Simulation summary

crystal, symmetry, system, method, result
YGaN2, P3m1, -, GGA-PBEsol, mass per unit volume 5.316 g/cm3; mean nearest-neighbour (NN) spacing 2.034 Å; unit cell dimension a 3.488 Å; lattice constant c 16.60 Å; ⟨d⟩ from the Y site to its 4 NNs 2.197 Å
Sc2O2Se, I4/mmm, at a pressure of 10 GPa, rev-vdW-DF2, volume per atom 13.6 Å^3/atom